First-principles data

Q: What does PBE give for Ni3SnPbS2 in R-3m (remark: doubtful: differences from other cells or methods may come from unequal k-meshes, smearings or other settings)?
A: The maximum zone-centre vibrational frequency of the computational cell is 359.3 cm⁻¹.

Q: What does LDA give for Si7Ge in P-43m, no. 215?
A: The maximum zone-centre vibrational frequency of the computational cell is 509.3 cm⁻¹ and the enthalpy of mixing ΔH_mix with respect to pure Fd-3m germanium and Fd-3m silicon is 4.659 meV per atom.

Task: estimate the SevenNet-0 (machine-learned potential) result for MgZn3O4 in Pm-3m.
Answer: maximum zone-centre vibrational frequency of the computational cell 428.8 cm⁻¹ and ΔH_mix relative to ZnO (Fm-3m) and MgO (Fm-3m) -10.16 meV per atom

Task: estimate the PBE result for Al3BP4 in P-43m, no. 215.
Answer: maximum zone-centre vibrational frequency of the computational cell 563.0 cm⁻¹ and ΔH_mix relative to BP (F-43m) and AlP (F-43m) 161.3 meV per atom

Task: estimate the PET-OMAD-S (machine-learned potential) result for beta-SiC.
Answer: maximum zone-centre vibrational frequency of the computational cell 812.4 cm⁻¹ and enthalpy of mixing ΔH_mix with respect to pure Fd-3m carbon and Fd-3m silicon -273.6 meV per atom

Task: estimate the PBE result for ScInN2 in P4/mmm, no. 123.
Answer: maximum zone-centre vibrational frequency of the computational cell 493.9 cm⁻¹ and ΔH_mix relative to ScN (Fm-3m) and InN (Fm-3m) 72.99 meV per atom

Task: estimate the LDA result for La3LuN4 in Pm-3m.
Answer: maximum zone-centre vibrational frequency of the computational cell 290.8 cm⁻¹

Task: estimate the GFN1-xTB (tight binding) result for diamond cubic Si in Fd-3m.
Answer: maximum zone-centre vibrational frequency of the computational cell 439.5 cm⁻¹

Q: What does SevenNet-l3i5 (machine-learned potential) give for KNaBi2Hf4O12 in Pmm2, no. 25?
A: The maximum zone-centre vibrational frequency of the computational cell is 793.9 cm⁻¹.

Task: estimate the LDA result for InAlSb2 in Pmn21.
Answer: maximum zone-centre vibrational frequency of the computational cell 311.3 cm⁻¹

Q: What does PET-OMat-S (machine-learned potential) give for Cs3TlSn2Cl12 in P-4m2, no. 115?
A: The maximum zone-centre vibrational frequency of the computational cell is 288.1 cm⁻¹ and the ΔH_mix relative to Tl2SnCl6 (Fm-3m) and Cs2SnCl6 (Fm-3m) is 2.606 meV per atom.

Task: estimate the PET-OMAD-S (machine-learned potential) result for an atomically thin sheet of Al2SeS.
Answer: maximum zone-centre vibrational frequency of the computational cell 473.5 cm⁻¹

Task: estimate the PBEsol result for Hf2ZrTiO8 in P-42m, no. 111.
Answer: maximum zone-centre vibrational frequency of the computational cell 730.2 cm⁻¹

Q: What does PET-OMat-S (machine-learned potential) give for YScAlInN4 in Pmm2?
A: The maximum zone-centre vibrational frequency of the computational cell is 607.8 cm⁻¹.

Task: estimate the MACE-MPA-0 (machine-learned potential) result for BaPbHfZrO6 in Pmmm, no. 47.
Answer: maximum zone-centre vibrational frequency of the computational cell 746.8 cm⁻¹

Q: What does GFN1-xTB (tight binding) give for a sheet of W3Se4S2?
A: The maximum zone-centre vibrational frequency of the computational cell is 406.7 cm⁻¹.